antipolar orthorhombic ZrO₂ (space group Pbca) in which lanthanum and gadolinium substitute for 3.12% and 3.12% of the cations, respectively, and 1.56% of the oxygen sites are left empty to compensate, σ = 0, single SQS configuration, Zr₃₀LaGdO₆₃ by HSE06 on r2SCAN+rVV10 geometries (remark: not checked against measurements) -> energy referenced to the polar Pca21 structure -6.5 meV per formula unit
non-polar orthorhombic Hf₀.₅Zr₀.₅O₂ (space group Pbcn) co-doped with 3.12 cat.% La and 3.12 cat.% Ta, σ = 0, single SQS configuration, Hf₁₅Zr₁₅LaTaO₆₄ by r²SCAN (remark: not checked against measurements) -> energy referenced to the polar Pca21 structure 32.8 meV per formula unit
tetragonal (P42/nmc) HfO2 with N on 9.38% of the anion sites and compensating vacancies on 4.69% of the O sites, stress-free, Hf32O55N6 cell by GGA-PBEsol (remark: the same calculation in r2SCAN+rVV10 missed its lab check; the tetragonal cell has distorted in this method) -> energy referenced to the polar Pca21 structure -14.6 meV per formula unit
P42/nmc-phase ZrO₂ with 6.25% Si on the cation sublattice, dopants filling neighbouring cation planes one by one, the planes normal to the b axis of the polar phase, relaxed lattice, Zr₃₀Si₂O₆₄ simulation cell by r2SCAN+rVV10 (remark: this method missed its lab check) -> energy referenced to the polar Pca21 structure -89.1 meV per formula unit
P21/c monoclinic phase of ZrO₂ with Ni dopants at 3.12% of cation sites and charge-neutralizing O vacancies at 1.56% of sites, σ = 0, single SQS configuration, Zr₃₁NiO₆₃ by GGA-PBEsol (remark: not checked against measurements) -> energy referenced to the polar Pca21 structure -45.1 meV per formula unit
P21/c monoclinic phase of ZrO₂ with Ca dopants at 6.25% of cation sites and charge-neutralizing O vacancies at 3.12% of sites, σ = 0, single SQS configuration, Zr₃₀Ca₂O₆₂ by r²SCAN (remark: not checked against measurements; the polar phase is strongly distorted) -> energy referenced to the polar Pca21 structure -35.4 meV per formula unit
tetragonal (P42/nmc) HfO2 with Zr on 50% of the cation sites, with the dopants filling adjacent cation planes in turn, normal to the polar phase's b axis, stress-free, Hf16Zr16O64 cell by r²SCAN (remark: the same calculation in r2SCAN+rVV10 missed its lab check) -> energy referenced to the polar Pca21 structure 56.9 meV per formula unit
tetragonal ZrO₂ (P42/nmc) whose O sites are 6.25% vacant, uncompensated, relaxed lattice, Zr₃₂O₆₀ simulation cell by r2SCAN+rVV10 (remark: this method missed its lab check) -> energy referenced to the polar Pca21 structure 4.0 meV per formula unit
ZrO₂ (monoclinic, P21/c) with an overall Sr cation-site occupancy of 6.25%, a compensating O-site vacancy fraction of 3.12% and dopants filling in sequence consecutive cation planes parallel to the polar phase's ac plane, relaxed lattice, Zr₃₀Sr₂O₆₂ simulation cell by GGA-PBEsol (remark: not checked against measurements) -> energy referenced to the polar Pca21 structure -25.5 meV per formula unit
antipolar orthorhombic (Pbca) Hf0.5Zr0.5O2 with Al on 3.12% of the cation sites and Ta on 3.12% of the cation sites, stress-free, one quasi-random Hf15Zr15AlTaO64 cell by HSE06 on r2SCAN+rVV10 geometries (remark: not checked against measurements) -> energy referenced to the polar Pca21 structure -3.0 meV per formula unit
t-phase (P42/nmc) HfO₂ with Mo dopants on 12.5% and compensating vacancies on 6.25% of the cation sublattice, σ = 0, single SQS configuration, Hf₂₆Mo₄O₆₄ by r²SCAN (remark: the same calculation in r2SCAN+rVV10 missed its lab check; the tetragonal cell is distorted, and is tetragonal only on average) -> energy referenced to the polar Pca21 structure 0.2 meV per formula unit
vacancy-compensated Yb-doped ZrO₂ in the antipolar Pbca structure, 12.5% Yb on cation sites, 3.12% V_O on O sites, σ = 0, single SQS configuration, Zr₂₈Yb₄O₆₂ by DFT-LDA (remark: not checked against measurements) -> energy referenced to the polar Pca21 structure -9.6 meV per formula unit
vacancy-compensated Dy-doped HfO₂ in the antipolar Pbca structure, 6.25% Dy on cation sites, 1.56% V_O on O sites, σ = 0, single SQS configuration, Hf₃₀Dy₂O₆₃ by HSE06 on r2SCAN+rVV10 geometries (remark: not checked against measurements) -> energy referenced to the polar Pca21 structure -9.8 meV per formula unit
non-polar Pbcn phase of Hf₀.₅Zr₀.₅O₂ with 3.12% of the cations replaced by Mg and 1.56% of the O sites vacant for charge compensation, σ = 0, single SQS configuration, Zr₁₆Hf₁₅MgO₆₃ by GGA-PBEsol (remark: not checked against measurements) -> energy referenced to the polar Pca21 structure 96.9 meV per formula unit
Sn-doped antipolar orthorhombic Pbca HfO₂ with 18.8% of the cation sites occupied by Sn, σ = 0, single SQS configuration, Hf₂₆Sn₆O₆₄ by r²SCAN (remark: not checked against measurements) -> energy referenced to the polar Pca21 structure -7.1 meV per formula unit
P42/nmc-phase ZrO₂ whose cation sites are 18.8% Sb and whose O sites are 4.69% vacant, the vacancies compensating the dopant, σ = 0, single SQS configuration, Zr₂₆Sb₆O₆₁ by r²SCAN (remark: the same calculation in r2SCAN+rVV10 missed its lab check; the tetragonal cell is distorted, and is tetragonal only on average) -> energy referenced to the polar Pca21 structure -27.4 meV per formula unit
Hf₀.₅Zr₀.₅O₂ in the monoclinic P21/c phase with cation-site fractions of 3.12% Y and 3.12% Gd and a compensating O-site vacancy fraction of 1.56%, σ = 0, single SQS configuration, Hf₁₅Zr₁₅YGdO₆₃ by DFT-LDA (remark: not checked against measurements) -> energy referenced to the polar Pca21 structure -29.7 meV per formula unit
non-polar orthorhombic (Pbcn) HfO2 with Si on 12.5% of the cation sites, with the dopants filling adjacent cation planes in turn, normal to the polar phase's a axis, relaxed lattice, Hf₂₈Si₄O₆₄ simulation cell by HSE06 on r2SCAN+rVV10 geometries (remark: not checked against measurements) -> energy referenced to the polar Pca21 structure -24.9 meV per formula unit
tetragonal polymorph of ZrO₂ (P42/nmc) with 3.12% of its cation sites taken by Lu and 3.12% by Nb, σ = 0, single SQS configuration, Zr₃₀LuNbO₆₄ by DFT-LDA (remark: the same calculation in r2SCAN+rVV10 missed its lab check) -> energy referenced to the polar Pca21 structure 8.2 meV per formula unit
monoclinic HfO₂ (P21/c) alloyed with Y and Nb at 6.25% and 6.25% of the metal sites, respectively, σ = 0, single SQS configuration, Hf₂₈Y₂Nb₂O₆₄ by DFT-LDA (remark: not checked against measurements) -> energy referenced to the polar Pca21 structure -41.6 meV per formula unit
P42/nmc-phase Hf₀.₅Zr₀.₅O₂ whose cation sites are 18.8% Gd and whose O sites are 4.69% vacant, the vacancies compensating the dopant, σ = 0, single SQS configuration, Hf₁₃Zr₁₃Gd₆O₆₁ by r2SCAN+rVV10 (remark: this method missed its lab check; the polar phase is strongly distorted; a more distorted form of the stress-free polar phase is lower; the tetragonal cell is distorted, and is tetragonal only on average; nearer to cubic than to tetragonal) -> energy referenced to the polar Pca21 structure -83.0 meV per formula unit
P21/c monoclinic phase of HfO₂ with Sm dopants at 6.25% of cation sites and charge-neutralizing O vacancies at 1.56% of sites, σ = 0, single SQS configuration, Hf₃₀Sm₂O₆₃ by r²SCAN (remark: not checked against measurements) -> energy referenced to the polar Pca21 structure -44.5 meV per formula unit
non-polar orthorhombic (Pbcn) HfO2 with Y on 6.25% of the cation sites, compensating vacancies on 1.56% of the O sites and uncompensated vacancies on 1.56% of the O sites, σ = 0, single SQS configuration, Hf₃₀Y₂O₆₂ by GGA-PBEsol (remark: not checked against measurements; an electronic state is unsure) -> energy referenced to the polar Pca21 structure 85.7 meV per formula unit
monoclinic (P21/c) Hf0.5Zr0.5O2 with Cd on 9.38% of the cation sites and compensating vacancies on 4.69% of the O sites, stress-free, one quasi-random Zr15Hf14Cd3O61 cell by r²SCAN (remark: not checked against measurements; the polar phase is strongly distorted; a more distorted form of the stress-free polar phase is lower) -> energy referenced to the polar Pca21 structure -40.1 meV per formula unit